Ti3NiRh2GaAl2 in Amm2 was studied in r2SCAN, where its ε′(633 nm) equals 5.4 and its Im(ε) at 633 nm equals 27.
Within r²SCAN+rVV10, chlorobenzoic acid in P-1 is found to have a C45 of -7.3 GPa, a C46 of -3.5 GPa and a C56 of 0.7 GPa.
Within r²SCAN+rVV10, RbBi2CuBr8 in P-1 is found to have a magnitude of e²qQ/h at the Bi site of 312 MHz, a highest ν_NQR(Bi) of 51.8 MHz, a Cu-site Vzz of -8.15 ×10²¹ V/m², a (Vxx − Vyy)/Vzz at the Cu site of 0.19, a magnitude of e²qQ/h at the Cu site of 43.3 MHz and a highest ν_NQR(Cu) of 21.8 MHz.
Ba2PtAs3 in Fmmm was studied in r²SCAN+rVV10, where its Ba 5d projected DOS at the Fermi level (states/eV per Ba atom) equals 0.26, its Pt 5d projected DOS at the Fermi level (states/eV per Pt atom) equals 0.37, its As 4s projected DOS at the Fermi level (states/eV per As atom) equals 0.026 and its As 4p projected DOS at the Fermi level (states/eV per As atom) equals 0.49.
Er6CoTe2 in Amm2 was studied in r²SCAN+rVV10, where its Er 5d projected DOS at the Fermi level (states/eV per Er atom) equals 0.98, its Co 3d projected DOS at the Fermi level (states/eV per Co atom) equals 0.73, its Te 5s projected DOS at the Fermi level (states/eV per Te atom) equals 0.009 and its Te 5p projected DOS at the Fermi level (states/eV per Te atom) equals 0.054.
Within r²SCAN+U shifted to the HSE06 gap, TlBe2WF8 in R-3 is found to have a static index of refraction (electronic only) of 1.59, an electronic contribution to the dielectric constant of 2.51, a RI at 589 nm of 1.61, a birefringence in the long-wavelength limit of 0.001, a refractive-index anisotropy at 589 nm of 0.002 and a V-number of 41.
Within r²SCAN shifted to the HSE06 gap + spin-orbit coupling, Cs5BiO in Immm is found to have a computed blueshift of the absorption onset from the bandgap of 0.21 eV, a direct optical absorption onset E_onset at 10 μm⁻¹ of 1.64 eV, an α at 589 nm (direct transitions only) of 18 per μm and an ideal solar cell efficiency for a 0.5 μm thick absorber with direct absorption only of 9.9 %.
Within r2SCAN, ZnGe2P in Pmm2 is found to have a CIELAB lightness L* of 65, an a* (CIELAB colour) of 0.00, a CIELAB yellow-blue coordinate b* of -1 and a CIE 1976 a,b chroma of 1.
K3LiBe2H8 in P-3m1 was studied in r2SCAN, where its electron effective mass in the ab plane equals 0.74 mₑ and its electron effective mass along the c axis equals 0.50 mₑ.
Within r2SCAN, Hf2InB in P6_3/mmc is found to have a Hf-site Vzz of 10.8 ×10²¹ V/m², a (Vxx − Vyy)/Vzz at the Hf site of 0.00, a magnitude of e²qQ/h at the Hf site of 884 MHz, a highest ν_NQR(Hf) of 189 MHz, an In-site Vzz of -28.3 ×10²¹ V/m² and a (Vxx − Vyy)/Vzz at the In site of 0.00.
Within r²SCAN+rVV10, C22H22Cl2CuN2O8S2 in P-1 is found to have a ⟨q_Bader⟩(Cl) of 3.30 e.
Y3Ag2Ga3 in Cmcm was studied in r2SCAN, where its Drude plasma frequency equals 3.05 eV, its √⟨v_F²⟩ equals 3.94 ×10⁵ m/s, its resistivity–mean free path product (ρλ) equals 22.4 ×10⁻¹⁶ Ω m², its min. plasma freq. equals 2.25 eV, its largest intraband plasma frequency equals 3.81 eV and its ρλ along the most favorable axis equals 14.7 ×10⁻¹⁶ Ω m².